DFT results

bare W(110), reaction Si(OH)(OtBu)3 → Si(OtBu)3* + OH* (Si(OH)(OtBu)3 = tris(tert-butoxy)(hydroxy)silane) at a full inhibitor layer of butanethiol (bound by BuSH → C4H9S* + ½ H2; 6.1 per nm²), less one molecule per cell,, 1.48 nm² cell, gas at 10 Pa by transition-state theory on optB88-vdW//r2SCAN+rVV10 (remark: not checked against measurements; a surface atom is drawn up, over an unknown barrier; from a constrained structure, not a true saddle; its electronic state is in doubt; the reference layer relaxed to a lower form; with estimated vibrations) → log k (base 10, k in s⁻¹) for the surface reaction from the adsorbed state at 250 °C -57.7